Q: What does r2SCAN give for AlFeSc2C in P4/mmm, No. 123 (at a pressure of 6 GPa)?
A: The volume change is -4.125 %.

Task: estimate the r²SCAN+D3(BJ) result for C20H8S2 in P21/c (at 4.5 GPa).
Answer: volume change -15.95 %